Simulation summary

Formula; Symmetry; System; Functional; Remark; Isotropic ²⁹Si hyperfine parameter A_iso [MHz]; A_dip(²⁹Si) (A∥ = A_iso + 2A_dip) [MHz]
diamond cubic Si; Fd-3m; S_Si-C_i pair, charge +1, spin 1/2, about Cs symmetry, nucleus: Si with 1 C at 1.89 Å and 3 Si at 2.34 to 2.43 Å, 1.89 Å from the atom with the most spin; r2SCAN on HSE06 geometries; the isotropic part lacks core polarization; 24.2; 1.06